First-principles data

Formula  Case  Functional  Remark  O 1s XPS peak position on a binding-energy scale zeroed at the adsorbate-free surface's vacuum level and calibrated with one measured line [eV]  Binding energy offset of the oxygen 1s photoemission peak from the substrate's own peak [eV]  Initial-state O 1s chemical shift referenced to the substrate signal [eV]  Core-hole screening contribution to the O 1s BE shift relative to the substrate signal [eV]
amorphous SiO2 with 4.1 OH per nm²  surface O atom (bonded to Si, and to Hf of the adsorbate; accepting an H bond from O; 0.4 Å below the adsorbate-free surface's top heavy atom) beside reacted Hf(NEtMe)4 (turned into C12H33HfN4 (with H from the slab, on O)), coverage 0.69 per nm²  r2SCAN ΔSCF on r2SCAN+rVV10 geometries  its lab check passed, but had no case like this; one small patch, and a learned potential made the glass; the surface is metastable, as it has a lower form; other products may be lower  536.33  -1.87  -1.25  -0.62